According to PET-OMAD-S (machine-learned potential), In₄GaAs₄Bi (R3m) has an elastic constant C44 of 20.56 GPa, a Poisson's ratio (Hill average) of 0.296, a longitudinal speed of sound in a polycrystal of 3.691 km/s, a transverse speed of sound in a polycrystal of 1.986 km/s and an elastic Debye temperature of 215.2 K.
At the r2SCAN meta-GGA level, Zn₂Pb₃S₂Te₃ (Imm2) shows an electron effective mass of 1.13 electron masses.
At the HSE06 hybrid DFT level, U2Ni2In (P4/mbm) (+2.4% biaxial strain in the (001) plane) shows a density of states within about 0.2 eV of the Fermi level of 0.492 states/eV per atom, a spin polarisation near the Fermi level of 32.34 % and a largest spin moment on one atom of 1.933 μB.
According to r2SCAN meta-GGA, InCoY (C2/m) has a volume of 21 Å³ per atom.
At the mBEEF level, FeSbO4 (I41md) (spins ferromagnetic) shows a magnetic moment of 0.5 μB per atom.
According to PET-OMat-S (machine-learned potential), MoCrY₂CSi₂ (Cm) has a lowest optical phonon at the zone centre (negative if imaginary) of 146.3 cm⁻¹.
At the HSE06 hybrid DFT level, Zr₂HfO₆ (P3̄m1) shows a theoretical band gap of 5.1 eV.
According to DFT (PBEsol), AgK₅O₂Se (P4/mmm) has a volume of 28 Å³ per atom.
According to DFT (PBEsol), TiAlCuSe₄ (I4̄) (remark: without LO-TO splitting) has a highest zone-center phonon of 345 cm⁻¹.
According to EAM (force field), Cu₅Ag₂ (C2/c) has a lowest optical phonon at the zone centre (negative if imaginary) of 56.30 cm⁻¹.
At the AM05 level, Co7Al (Fm-3m) (+2.25% biaxial strain in the (001) plane) shows a magnetic moment of 1.1 μB per atom.
According to DFT (PBEsol), CsHgNO3Cl2 (P63/mmc) (+1% biaxial strain in the (10-10) plane) has an electron effective mass of 1.01 electron masses.
According to BLYP, Hf4NbFe5 (P4/mmm) (spins ferromagnetic) has a density of states within about 0.4 eV of the Fermi level of 0.649 states/eV per atom, a spin polarisation near the Fermi level of 33.11 % and a largest spin moment on one atom of 0.724 μB.
At the rigid-ion Morse (force field) level, Rh2O3(II)-type Fe₂O₃ (under biaxial strain of -0.75% in the (100) plane) shows an energy relative to the unstrained cell of 1.493 meV/atom and a mean in-plane stress, positive in tension of -3.466 GPa.
At the SCAN level, TaCsCl₃ (P6₃/mmc) (remark: doubtful: it includes the strain energy of another functional's geometry) shows a formation energy of -1.4 eV per atom.
At the GW (G0W0@r2SCAN) level, ZnMgSSe (Pm) (+1.6% biaxial strain parallel to (001), zero out-of-plane strain) shows a theoretical band gap of 3.5 eV.
According to rVV10, InSnCrF6 (P3) has a bulk modulus of 23 GPa.
According to PET-OMat-S (machine-learned potential), In2SSe2 (Cc) (remark: without LO-TO splitting) has a highest zone-center phonon of 327 cm⁻¹.
According to HSE06 hybrid DFT, CdMgS₂ (Pmc2₁) has a formation energy of -1.1 eV per atom.
At the r2SCAN meta-GGA level, HfCs₂Br₅I (I4mm) (under biaxial strain of +2% in the (110) plane) shows a theoretical band gap of 3.1 eV.
At the TASK level, LaNiSn2 (Cmcm) (+1.6% biaxial strain in the (001) plane) shows a theoretical band gap of 0.0 eV.
According to r2SCAN meta-GGA, Al₂In₅N₃As₄ (R3m) has a density of states within about 0.4 eV of the Fermi level of 0.071 states/eV per atom.
At the r2SCAN+rVV10 level, NbSnS2Se2 (C2/m) shows a density of states within about 0.2 eV of the Fermi level of 0.415 states/eV per atom.
At the PBEsol+SOC level, Gd3S2F4 (I4/mmm) (remark: doubtful: the average over energy may be far from the value at the Fermi level itself, and can even change the other way) shows a density of states within about 0.2 eV of the Fermi level of 1.991 states/eV per atom.
At the r2SCAN meta-GGA level, fcc Fe (Fm3̄m) (ε_[110] = -0.5%, uniaxial) shows a magnetic moment of 2.8 μB per atom. Experimentally, Fe (fcc, Fm-3m) has a saturation moment per atom of 2.5 μB (film, metastable fcc, epitaxial, high-spin, lattice constant 3.65 A).
At the r2SCAN meta-GGA level, Ta4Pt5 (I4/mmm) (on the lattice of Ta4Co5) shows a density of states within about 0.2 eV of the Fermi level of 0.727 states/eV per atom.
At the DFT (PBEsol) level, ZnHgMg₂Te₄ (Cm) shows a formation energy of -0.5 eV per atom.
At the EAM (force field) level, Cu₅Fe₃ (P2/m) (P = 16 GPa) shows a volume of 11 Å³ per atom.
According to DFT (PBEsol), Fe2Co3 (P3m1) (-2% uniaxial strain along [0001]) has a largest spin moment on one atom of 2.447 μB, an energy relative to the unstrained cell of 4.198 meV/atom and a uniaxial stress, positive in tension of -6.261 GPa.
According to HSE06 hybrid DFT, TiTaSi₄ (P2/c) (under biaxial strain of +1.5% in the (100) plane) has a theoretical band gap of 0.0 eV.
At the DFT (PBEsol) level, Be₂SrCs₂F₈ (R3̄m) shows a formation energy of -3.3 eV per atom.
According to TM, Sc₄O (Cmce) has a volume of 19 Å³ per atom.